Computed values

Crystal  Symmetry  Case  Functional  Remark  Result
free-standing InSe monolayer with Ga at the In site  -  -  HSE06  such sites, shapes and spins missed their lab check  total spin magnetisation (q = +2) 0.0 μ_B; shortest Ga–Se bond length, charge state +2 2.34 Å; QB(Ga) at q = +2 1.07 e; total spin magnetisation (q = +1) 1 μ_B; shortest Ga–Se bond length, charge state +1 2.44 Å; QB(Ga) at q = +1 0.80 e
TaCl5 adsorbate on the clean (111) surface of copper  -  molecularly adsorbed at 1.14 per nm²  r2SCAN+rVV10  -  shortest Ta(adsorbate)-Cu(surface) bond length 2.55 Å; shortest Cl(adsorbate)-Cu(surface) bond length 2.39 Å; largest Δd(Ta-Cl) on adsorption 0.180 Å
SiI2 adsorbed on Si-terminated hexagonal MoSi2(10-11)  -  -  detailed balance with unit sticking on r2SCAN+rVV10//rev-vdW-DF2  the same calculation in rev-vdW-DF2 missed its lab check on binding energies; the surface itself rearranges  log10(kd/s⁻¹) for desorption at 200 °C -13.7; log10(kd/s⁻¹) for desorption at 300 °C -8.3; log10(kd/s⁻¹) for desorption at 400 °C -4.6
amorphous SiO2 surface with an OH density of 4.1 nm⁻²  -  reaction O-[C5H15N2Si]* + HfCl4 → O-HfCl3* + [C5H15N2Si]Cl at a full inhibitor layer of tris(dimethylamino)(methyl)silane (bound by SiMe(NMe2)3 + H* → SiC5H15N2* + C2H7N; 1.4 per nm²), less one molecule per cell,, 10 Pa gas pressure, 1.45 nm² cell  transition-state theory on HSE06-D3(BJ)//r2SCAN+rVV10  not checked against measurements; one patch of a glass that a learned potential made; the slab has a lower form; with estimated vibrations  log₁₀ of the net reaction rate per surface site (s⁻¹) at 150 °C, side reactions ignored -10.2; log₁₀ of the net reaction rate per surface site (s⁻¹) at 250 °C, side reactions ignored -5.8; log₁₀ of the net reaction rate per surface site (s⁻¹) at 350 °C, side reactions ignored -4.2
amorphous gallium-zinc oxide (5:1 Ga:Zn)  -  Ga atom (bonded to 4 O; 3.77 Å from the defect) at interstitial H (charge +1; as a hydroxyl; nearest metals Zn at 2.4 Å, Ga at 2.6 Å, Ga at 2.6 Å, Zn at 2.8 Å and Zn at 2.8 Å)  r²SCAN  such values missed their lab check; a learned potential made the glass  ⁷¹Ga quadrupolar coupling constant C_Q 26.0 MHz; EFG asymmetry parameter η 0.44
O vacancy in amorphous In–Ga–Zn–O with a cation ratio In:Ga:Zn of 1:4:1  -  averaged across sites  HSE06 (relaxed in HSE06)  a learned potential made the glass; probably too shallow; leaves out levels buried in the valence band, so may be too shallow; some of its traps are shallow in r2SCAN, and may ionise in a larger cell  EKS − E_CBM for the filled defect level, q = 0 -2.01 eV
isolated neutral Sc–Bi atom pair  -  lowest state identified, atoms colliding head-on, vs. initial relative kinetic energy  scalar-relativistic LDA  not checked against measurements  distance of closest approach r0 at E = 300 eV 0.899 Å; distance of closest approach r0 at E = 1000 eV 0.650 Å; distance of closest approach r0 at E = 3000 eV 0.4605 Å
InP(100)-(2×2), ending in P dimers with one H each  -  etch step *In + *PH2 + HF(g) → *In-F + PH3(g) (HF turning PH2 into PH3; once the site has reacted with 1 HF), 1.39 nm² cell  RPBE//r2SCAN+rVV10  not checked against measurements  adsorption energy of the unreacted molecule (negative = exothermic) -0.18 eV; ΔE_rxn (separated reactants → separated products) 1.40 eV
Mo on S's site in free-standing monolayer MoS2 (2H) under 2% biaxial compression  -  -  r2SCAN+rVV10 + SOC  such values missed their lab check  (+1/0) charge transition level above the VBM 0.43 eV; donor ionization energy (+1/0) 1.49 eV; position of the +1/0 defect transition level relative to E_vac -5.60 eV; acceptor ionization energy (0/−1) 1.42 eV; (0/−1) charge transition level below the CBM 0.51 eV; position of the 0/-1 defect transition level relative to E_vac -4.61 eV
amorphous Ga-Zn oxide (Ga:Zn = 1:2)  -  O atom (bonded to 2 Ga and 1 Zn; 3.29 Å from the defect) at interstitial H (charge -1; as H on metal; nearest metals Zn at 1.7 Å, Zn at 1.7 Å, Zn at 2.6 Å, Ga at 2.6 Å and Zn at 3.4 Å)  r²SCAN  such values missed their lab check; a learned potential made the glass; usually not the lowest form at this charge; the sign means little, as η is near 1  ¹⁷O C_Q 5.10 MHz; EFG asymmetry parameter η 0.96
o-hafnium oxide  #29  V_O–V_O complex, global-minimum configuration found for each charge state  r²SCAN  not checked against measurements  ΔV_rel (q = -4, EF = EV) 5.9 Å3; Ω_rel for q = -4 with EF at the conduction-band minimum -1.2 Å3; dE_f/dε_∥ ((001) biaxial strain, tension positive, charge state -4, EF = E_VBM) -14 meV/%; strain coefficient of the formation energy for uniaxial stress along [100], tension positive, charge state q = -4, EF = VBM 113 meV/%
the reaction Ta(CH3O)5(g) + 2/3 Si3H8(g) → TaSi2(s) + 5 CO(g) + 61/6 H2(g)  -  -  rev-vdW-DF2  this method missed its lab check, putting depositions too far uphill  electronic energy change of the reaction, ΔE 9.85 eV; ΔrG at 200 °C, pi = 1 bar for every gas -0.12 eV; ΔrG at 300 °C, pi = 1 bar for every gas -1.79 eV; ΔrG at 400 °C, pi = 1 bar for every gas -3.46 eV
tetragonal (P42/nmc) HfO2 with Al on 6.25% of the cation sites and compensating vacancies on 1.56% of the O sites, with the dopants filling adjacent cation planes in turn, normal to the polar phase's c axis  -  stress-free, Hf30Al2O63 cell  r²SCAN  not checked against measurements; the tetragonal cell is distorted, and is tetragonal only on average  orientationally averaged ε∞ 4.60
amorphous Si2N2O  -  reaction Si-O + H2 → Si-H + H-O of one molecule with one Si-O bond, at the bond with the lowest transition state found  rev-vdW-DF2 on r2SCAN+rVV10 geometries  barely checked against measurements; a learned potential made the glass; probably about 0.2 eV too low, to judge by coupled cluster on molecules; the attacked bond doesn't fully break  activation energy relative to the molecule's lowest-energy state next to the bond 1.69 eV
4H-SiC  P63mc  interstitial B, in its lowest form at each charge  HSE06  not checked against measurements  ΔV_rel (q = +3, EF = EV) 1.4 Å3; Ω_rel for q = +3 with EF at the conduction-band minimum 2.6 Å3; dE_f/dε_∥ ((001) biaxial strain, tension positive, charge state +3, EF = E_VBM) -147 meV/%; strain coefficient of the formation energy for uniaxial stress along [100], tension positive, charge state q = +3, EF = VBM -58 meV/%
h-BN monolayer, free-standing, with a 21.8° tilt grain boundary of 5- and 7-membered rings with like-atom B-B bonds, and one Na atom  -  at its adsorption site for approach from above, sheet supercell of 96 atoms  r2SCAN+rVV10  the cell has a second, opposite boundary  highest occupied molecular orbital (HOMO) energy with respect to the vacuum on the atom's side of the sheet -2.85 eV; energy of the lowest unoccupied state referenced to the atom-side vacuum level -2.01 eV
hydroxylated (0001) slab of hexagonal La2O3 (OH coverage: 10.0 nm⁻²)  -  surface O atom (bonded to H and 2 La; accepting an H bond from O; level with the surface's top heavy atom)  r2SCAN ΔSCF on r2SCAN+rVV10 geometries  its lab check passed, but had no case like this; one of several forms of this termination; the surface is metastable, as it has a lower form; a little less sure, as it converged slowly  oxygen 1s ionisation energy referred to the vacuum level and calibrated against one measured line 534.17 eV
substitutional Mo on the Ta site in amorphous Ta50Si20N30  -  arithmetic mean over sites  PBEsol on r2SCAN geometries  not checked against measurements; a learned potential made the glass; the electronic state varies in some hops; sites were chosen for an easy hop of the host's atom  barrier to jump into a neighbouring Ta vacancy 1.83 eV; Ea(vacancy hop) − Ea(Ta self-hop), from barrier difference minus vacancy binding 0.01 eV
cobalt (Co)  #225  suspended (111)-oriented film, 1.8 nm in thickness,, 9-layer slab  RPBE on rescaled PBEsol geometries  a lower magnetic state may have been missed  density of states at the Fermi level 1.23 states/(eV atom)
TiO2 (rutile phase, 8-f.u. supercell, 4 Ti replaced with Ge)  -  SG Cm, 1 SQS cell, unstressed  PBEsol  not checked against measurements  ω_min of the optical phonons at Γ (24-atom cell, nonanalytic term excluded) 91 1/cm; maximum zone-center optical frequency ω_max for the 24-atom cell excluding LO-TO splitting 808 1/cm
the gas-phase dissociation RuO3 → RuO2 + O  -  -  ωB97M-V//ωB97X-D3(BJ)  not checked against measurements; unsure, as CCSD(T) disagrees  BDE at 0 K 3.87 eV
surface step (CH3)2NNH2* + O* → CH3N(CH2)NH2* + OH* on the (0001) face of ruthenium  -  -  rev-vdW-DF2  this method missed its lab check  reaction barrier referenced to the separately adsorbed reactants 1.38 eV
Si0.5Ge0.5(100)-(2×1) slab with one H adsorbed on each atom of the surface dimers  -  reaction Ge-H* + Ru(tmm)(CO)3 → Ge-Ru(CO)3(tmm·H)* (Ru(tmm)(CO)3 = tricarbonyl(trimethylenemethane)ruthenium), 10 Pa gas pressure, 1.22 nm² cell  transition-state theory on HSE06-D3(BJ)//r2SCAN+rVV10  r2SCAN+rVV10 missed its lab check on sticking probabilities; from a constrained structure, not a true saddle; one random arrangement of the alloy; with estimated vibrations  Arrhenius activation energy Ea with the adsorbed state as initial state, T = 250 °C 1.47 eV; log10(k/s⁻¹) from the adsorbed state at 250 °C -1.9; decadic logarithm of the reverse reaction rate constant, k in s⁻¹, at 250 °C -7.5; log10 of the reaction probability per impingement at T = 250 °C -14.5
bare α-Al2O3(0001)  -  surface Al atom (bonded to 3 O, and to O of the adsorbate; 0.2 Å above the adsorbate-free surface's top heavy atom) beside reacted SiMe3(OMe) (split into C3H9OSi (on Al and O) and CH3 (on Al)), coverage 0.73 per nm²  HSE06 ΔSCF on r2SCAN+rVV10 geometries  its lab check passed, but had no case like this; other products may be lower  Al 2p3/2 core-level shift with respect to the substrate line -0.12 eV